DFT results

crystal; symmetry; system; method; remark; result
amorphous Ga-Zn mixed oxide with a molar Ga-to-Zn ratio of 1:2; -; Zn atom (bonded to 4 O at 1.95 to 2.18 Å), sample 4, generated by quenching, no defect introduced; LAK on r2SCAN geometries; "such values missed their lab check; a learned potential made the glass"; QCC C_Q for Zn-67 20.2 MHz
alpha-quartz GeO2; P3121; vacancy of Ge, net spin 1 μB at charge -3 and 0 μB at charge -4; HSE; "one charge is never the lowest (negative U); an unsure charge correction; from an extrapolated curve; such values missed their lab check"; reorganization energy in charge state -3, from the optimized geometry of charge state -4 2.37 eV
Sn diffusion along the coincidence interface of Cu(111) with bcc Ta(110); -; 14:10 coincidence cell, rotation angle 10.2°, Ta strained by 3.1% and -2.7%; r²SCAN; "this method missed its lab check; an idealized interface"; "energy of Sn in the substitutional position above its ground-state configuration there 0.00 eV; relative energy of the substitutional Sn–vacancy pair on Cu sites, referenced to the most stable Sn state there 0.28 eV"
polar orthorhombic ZrO2 (space group 29) with cation-site Be at 3.12% and compensating O vacancies on 1.56% of the O sublattice; -; (111) epitaxial film, biaxial strain of +2%, alloy modelled by one Zr31BeO63 SQS, spatially uniform switching via a tetragonal structure; GGA-PBEsol; not checked against measurements; "polarization reversal barrier 29.6 meV per formula unit; relative energy of the reversed state (initial state = 0, dopants not redistributed) 13.3 meV per formula unit; c-axis spontaneous polarization, half the polarization change on switching 42.8 μC cm⁻²"
C adatom on W(211); -; -; r2SCAN+rVV10; "not checked against measurements; the program warned about an electronic state; the slab's magnetism may be an artefact"; adsorption energy relative to the free atom (negative = bound) -7.576 eV
amorphous In-Ga-Zn oxide (In:Ga:Zn = 2:1:3); -; "O atom (neighbours Zn at 1.99 Å (which has 4 O), In at 2.12 Å (4 O), In at 2.19 Å (6 O), In at 2.29 Å (5 O); 2.43 Å from the defect) at an O vacancy holding one H (charge +1; as H on metal; the missing O was bonded to 4 In; nearest metals In at 2.1 Å, In at 2.2 Å, In at 2.4 Å, In at 2.7 Å and Zn at 3.0 Å)"; LAK on r2SCAN geometries; "such values missed their lab check; a learned potential made the glass; the sign means little, as η is near 1"; "¹⁷O quadrupolar coupling constant C_Q 1.97 MHz; EFG asymmetry parameter η 0.98"
trinickel aluminide; #221; interstitial P, most stable position, P coordination: 6 Ni; r²SCAN; run without spin, though r2SCAN would give the crystal moments; "energy quantum of the softest of the three localised phosphorus vibrations with the host held fixed 60 meV; energy quantum of the second-highest of the three localised phosphorus vibrations with the host held fixed 60 meV; vibrational quantum hν of P in a rigid host (stiffest of three modes) 60 meV"
Si0.5Ge0.5(100) with OH on each dimer's Si and H on its Ge, alternating sides along the row; -; recoil ejection of H from the surface, PKA: H with 1 H–Ge bond to the surface, depth from topmost atom: 0.64 Å, E_PKA = 3.315 eV, direction: outward normal, cell: 1.22 nm², temperature: 0 K, one trajectory; r2SCAN molecular dynamics; -; "outward normal displacement of H at t = 2.26 fs 0.53 angstrom; outward normal displacement of H at t = 5.22 fs 1.05 angstrom; outward normal displacement of H at t = 9.55 fs 1.56 angstrom; outward normal displacement of H at t = 15.58 fs 2.05 angstrom"
Si2H6 adsorbate on the Si/Ti-terminated Ti5Si3(0001) facet; -; -; rev-vdW-DF2; the program warned about an electronic state; "nearest surface Ti distance from adsorbate Si 2.60 angstrom; nearest surface Ti distance from adsorbate H 1.86 angstrom; longest Si-H bond length in the adsorbate 1.66 angstrom; Si–Si bond length in the adsorbate 2.35 angstrom"
amorphous La2Hf2O7; -; reaction La-O + H2O → La-OH + H-O of one molecule with one La-O bond, at one 2.42 Å bond picked for a low transition state, with the attacked La bonded to 6 O, and the leaving O to 1 Hf and 2 La at angles of 104° and 131° to the bond; r2SCAN on r2SCAN+rVV10 geometries; "not checked against measurements; a learned potential made the glass; other bonds change too; the search is unsure in glasses with a metal; the energy may include a settling of the glass"; energy of the unreacted molecule adjacent to the bond vs. the isolated molecule and guest-free glass -0.77 eV
amorphous-phase SrTiO3; -; reaction Sr-O + H2 → Sr-H + H-O of one molecule with one Sr-O bond, attack at Sr in 6-fold O coordination, breaking a typical 2.48 Å bond to O, which has 1 Ti and 3 Sr nearest neighbors and bond angles of 99°, 110° and 149° with that bond; rev-vdW-DF2 on r2SCAN+rVV10 geometries; "barely checked against measurements; a learned potential made the glass; other bonds change too; probably about 0.2 eV too low, to judge by coupled cluster on molecules; the search is unsure in glasses with a metal; reducing the cations instead may be far more favourable; the attacked bond doesn't fully break"; "E(TS) − E(free molecule) − E(empty glass) 2.00 eV; E_act with respect to the molecule's most favorable state next to the bond 1.39 eV"
fluorinated α-Al2O3(0001), θ(F) = 10.2 nm⁻²; -; reaction Al* + 3 F* + CH3OH(g) → Al vacancy + AlF2(OCH3)(g) + HF(g) at a top Al atom (originally bonded to 3 F and 3 O), reconstructed surface, 1.37 nm² cell; ωB97M-V//r2SCAN+rVV10; "r2SCAN+rVV10 missed its lab check on which materials etch; the surface has many rebuilt forms, and lower ones may exist"; ΔE_rxn per atom removed (overall reaction) 5.12 eV
amorphous Ga-Zn mixed oxide with a molar Ga-to-Zn ratio of 1:5; -; "O atom (bonded to 4 Zn; 2.95 Å from the defect) at interstitial H (charge +1; as a hydroxyl; nearest metals Zn at 2.3 Å, Zn at 2.5 Å, Zn at 2.5 Å, Zn at 2.6 Å and Zn at 2.7 Å)"; r²SCAN; "such values missed their lab check; a learned potential made the glass"; "¹⁷O quadrupolar coupling constant C_Q -2.67 MHz; EFG asymmetry parameter η 0.48"
hydrogen at an interstitial site near the junction of orthorhombic-phase HfO2(100) and amorphous Al2O3; -; 3.6 Å into the amorphous Al2O3 from interface 1, bonded to 1 O at charge +1, bonded to 2 Al at charge -1, Fermi level at the VBM of orthorhombic HfO2, against H2 molecules; HSE; "one site in one model; not checked against measurements"; "defect formation energy in charge state 0 2.55 eV; defect formation energy in charge state -1 4.93 eV"
gas-phase dissociation S(NHMe)(NEtMe)⁻ (in loosely held pieces) → S(NHMe) + NEtMe⁻; -; -; ωB97M-V//ωB97X-D3(BJ); "not checked against measurements; the ion is at best metastable"; E_diss at 0 K 1.00 eV
GaAlSb2; #115; Cr on the Ga site, atomically ordered alloy; r2SCAN+rVV10 with HSE06 band edges; "unreliable, as a larger cell changes the relaxation energy greatly; this method missed its lab check on levels"; "relaxation energy for hole capture in charge state -1 0.14 eV; average phonon energy for hole capture in charge state -1 15 meV"